Computed values

r2SCAN+rVV10 run on LiScSe2 (P2/m) finished: net magnetic moment μ = 0.00 μ_B/atom
r2SCAN meta-GGA run on UPtAs (P3m1) finished: net magnetic moment μ = 0.91 μ_B/atom
r2SCAN+rVV10 run on CsInSn2Se6 (P1) finished: net magnetic moment μ = 0.00 μ_B/atom
r2SCAN meta-GGA run on Ir2As (Fm-3m) finished: net magnetic moment μ = 0.00 μ_B/atom
DFT (PBE) run on Pd6Se (P4/mmm) finished: net magnetic moment μ = 0.00 μ_B/atom
r2SCAN meta-GGA run on V2Fe8C (Cmmm) finished: net magnetic moment μ = 1.69 μ_B/atom
HSE06 hybrid DFT run on SiBr2F2 (Fmm2) finished: net magnetic moment μ = 0.00 μ_B/atom
HSEsol run on Cs2NaSbBr6 (Fm-3m) finished: net magnetic moment μ = 0.00 μ_B/atom
r2SCAN+rVV10 run on BaP7 (P-1) finished: net magnetic moment μ = 0.00 μ_B/atom
r2SCAN meta-GGA run on potassium thiocyanate (KSCN) (Cm) finished: net magnetic moment μ = 0.00 μ_B/atom
r2SCAN meta-GGA run on Gd2FeAl3 (R-3m) finished: net magnetic moment μ = 2.11 μ_B/atom
r2SCAN meta-GGA run on Ti5Be2B4 (Cmmm) finished: net magnetic moment μ = 0.00 μ_B/atom